Computed values

## LiNaGa$_2$S$_4$ (space group I$\bar{4}$)
HSE06 results
formation energy from the elements: -1.1 eV atom⁻¹